Q: What does PBEsol+SOC give for the (100) surface plane of BaFeRhAs2 (I-4m2, No. 119) (slab thickness = 4.0 Å) (remark: doubtful: it includes the strain energy of another functional's geometry)?
A: The surface energy γ is 1.10 J/m^2.

Task: estimate the GGA-PBEsol result for Nb2MoGe6 (C222, No. 21).
Answer: frequency of the lowest Γ-point optical mode (negative values denote imaginary frequencies) 105.9 1/cm

Q: What does HSE give for substitutional bromine on the selenium site in CdZn4S4Se (I-4m2, No. 119) (1 in every 5 substituted) (remark: doubtful: it includes the strain energy of another functional's geometry)?
A: The ΔE_sub is 1.78 eV.

Task: estimate the PET-OMat-S (machine-learned potential) result for YSc2Al6 (P6/mmm, No. 191).
Answer: C44 69.61 GPa, polycrystalline Poisson's ratio ν (Hill average) 0.187, longitudinal wave speed c_L in a polycrystal 7.020 km s⁻¹, transverse elastic wave velocity in the polycrystal 4.357 km s⁻¹ and Debye temperature Θ_D from the average sound velocity 533.6 K

Task: estimate the GGA-PBEsol result for Rb2AcOsO6 (Fm-3m) (remark: without LO-TO splitting).
Answer: maximum zone-center phonon frequency (no LO-TO splitting) 820 1/cm

Task: estimate the r²SCAN result for a neutral ruthenium vacancy defect in Ti2Ru (P4/mmm, No. 123) (Ti-rich environment, 24 atoms per supercell).
Answer: defect formation enthalpy ΔH_f 1.41 eV

Task: estimate the HSE result for MgHgTe2 (I-42d, No. 122).
Answer: m_e* 0.12 m_e

Task: estimate the r²SCAN result for substitutional nickel on the germanium site in tungsten digermanide (I4/mmm, No. 139) (10% Ni-doped).
Answer: near-Fermi-level density of states (DOS, window half-width ≈ 0.4 eV) 0.388 states/eV per atom